First-principles data

Q: What does PBE give for a Ni2LaAs2(100) slab in P4/nmm (4.3 Å thick layer)?
A: The electron work function is 3.98 eV.